| crystal | symmetry | case | method | remark | result |
|---|---|---|---|---|---|
| Mn3Fe3Ga2 | Pmmm | (001) surface, ending in MnFe over MnGa | r2SCAN | - | work function 4.52 eV |
| α-Si3N4 | - | point defect C_Si, site 6c at 0.08 0.51 0, in the growth that favours it most | r2SCAN with HSE06 band edges | - | formation energy at the VBM for charge state 0 4.24 eV; formation energy at the VBM for charge state -1 8.63 eV; formation energy at the VBM for charge state -2 13.55 eV |
| Ga0.633P0.367N | P6_3mc | disordered solid solution | r2SCAN | The cell didn't keep the structure that is given, since its atoms moved up to 2.7 Å from their sites, so its values are those of a distorted form; Its mixing energy is beyond any such alloy's, so the calculation probably failed | mean bond length dav(Ga–N) 1.98 Å; mean bond length dav(P–N) 1.66 Å |
| m-HfO2 | - | S_O-La_Hf associate | HSE06 | a level of La_Hf–S_O may be missing | binding energy for Fermi energy at mid-gap (isolated defects minus complex) 0.44 eV; binding energy for Fermi energy at the conduction band edge (isolated defects minus complex) 0.32 eV; binding energy for neutral pair from neutral constituents (isolated defects minus complex) 1.65 eV |